We ran PET-OMat-S (machine-learned potential) on trigonal CNNbTa (P3m1, no. 156) and found that its stiffness matrix element C44 is 153.7 GPa, its Hill-averaged Poisson ratio is 0.292, its polycrystalline longitudinal sound velocity is 6.526 km/s, its transverse elastic wave velocity in the polycrystal is 3.536 km/s and its θ_D^el is 521.1 K.